Computed values

[TM] Zr3PtCu2Zn3 in P-62m: ΔEf = -0.4 eV/atom
[DFT-PBEsol] GaAuBi2 in R3m, at 6 GPa: average DOS within approximately ±0.2 eV of the Fermi level = 0.395 states/eV per atom, Fermi-surface average of vF = 7.536 10⁵ m/s
[DFT-PBEsol] AgMo in No. 38: frequency of the lowest Γ-point optical mode (negative values denote imaginary frequencies) = 82.56 cm-1, λep = 0.483, electron mean free path at 300 K = 3.224 nm
[PET-OMAD-S (machine-learned potential)] BiO3Sc in No. 9, (001) in-plane biaxial strain of +3%: frequency of the lowest Γ-point optical mode (negative values denote imaginary frequencies) = 18.16 cm-1